When Ni5ZnS (space group P4/mmm, No. 123) is calculated with r2SCAN meta-GGA, the mean Ni Bader volume is 11.0 Å3, the mean Zn Bader volume is 10.6 Å3 and the mean S Bader volume is 13.1 Å3.

When MnNi2Pd6 (space group C2/m, No. 12) is calculated with r2SCAN meta-GGA, the mean Mn Bader volume is 10.6 Å3, the mean Ni Bader volume is 11.5 Å3 and the mean Pd Bader volume is 15.6 Å3.

When Pb6Sb2O13 (space group Imm2, No. 44) is calculated with r2SCAN meta-GGA, the mean Pb Bader volume is 19.4 Å3, the mean Sb Bader volume is 9.1 Å3 and the mean O Bader volume is 13.8 Å3.

When ordered CaMg1.5Zn0.5 (space group R-3m, No. 166) is calculated with r2SCAN meta-GGA, the mean Ca Bader volume is 17.5 Å3, the mean Mg Bader volume is 23.4 Å3 and the mean Zn Bader volume is 44.0 Å3.

We ran r²SCAN+rVV10 on C14H12ClCuN2O4 (space group C2/c, No. 15) and found that its mean N Bader volume is 12.5 Å3, its mean H Bader volume is 5.9 Å3, its mean Cu Bader volume is 15.4 Å3, its mean C Bader volume is 8.9 Å3, its mean O Bader volume is 16.0 Å3 and its mean Cl Bader volume is 31.6 Å3.

We ran r²SCAN+rVV10 on Sr2Sb2Se5 (space group Ima2, No. 46) and found that its mean Sr Bader volume is 21.0 Å3, its mean Sb Bader volume is 26.0 Å3 and its mean Se Bader volume is 37.1 Å3.

When Cs2RbO (space group C2/m, No. 12) is calculated with r²SCAN+rVV10, the mean Cs Bader volume is 56.0 Å3, the mean Rb Bader volume is 65.7 Å3 and the mean O Bader volume is 20.4 Å3.

When SrZnSi (space group C2/m, No. 12) is calculated with r2SCAN meta-GGA, the mean Sr Bader volume is 19.0 Å3, the mean Zn Bader volume is 20.7 Å3 and the mean Si Bader volume is 26.3 Å3.

We ran r2SCAN meta-GGA on YZr2Al (space group Cmcm, No. 63) and found that its mean Y Bader volume is 19.2 Å3, its mean Zr Bader volume is 22.2 Å3 and its mean Al Bader volume is 34.9 Å3.

We ran r2SCAN meta-GGA on HfTiC (space group Pmmn) and found that its mean Hf Bader volume is 20.3 Å3, its mean Ti Bader volume is 10.2 Å3 and its mean C Bader volume is 14.0 Å3.

We ran r²SCAN+U+rVV10 on MoSeCl3 (space group C2/c, No. 15) and found that its mean Mo Bader volume is 13.0 Å3, its mean Se Bader volume is 26.4 Å3 and its mean Cl Bader volume is 28.0 Å3.

When C8H14N4NiO8 (space group C2/c, No. 15) is calculated with r²SCAN+rVV10, the mean Ni Bader volume is 9.0 Å3, the mean C Bader volume is 7.4 Å3, the mean O Bader volume is 15.3 Å3, the mean N Bader volume is 12.8 Å3 and the mean H Bader volume is 2.7 Å3.

When IrP2O7 (space group P-1, No. 2) is calculated with r2SCAN meta-GGA, the mean Ir Bader volume is 12.0 Å3, the mean P Bader volume is 2.8 Å3 and the mean O Bader volume is 14.8 Å3.

When Cu5FeS4 (space group Pm, No. 6) is calculated with r2SCAN meta-GGA, the mean Cu Bader volume is 12.5 Å3, the mean Fe Bader volume is 12.0 Å3 and the mean S Bader volume is 21.0 Å3.

We ran r2SCAN meta-GGA on Ba2AgIn2 (space group C2/m, No. 12) and found that its mean Ba Bader volume is 32.2 Å3, its mean Ag Bader volume is 30.3 Å3 and its mean In Bader volume is 39.0 Å3.

When Cs2NaInH6 (space group Fm-3m, No. 225) is calculated with r2SCAN meta-GGA, the mean Cs Bader volume is 34.9 Å3, the mean Na Bader volume is 10.6 Å3, the mean In Bader volume is 17.1 Å3 and the mean H Bader volume is 12.7 Å3.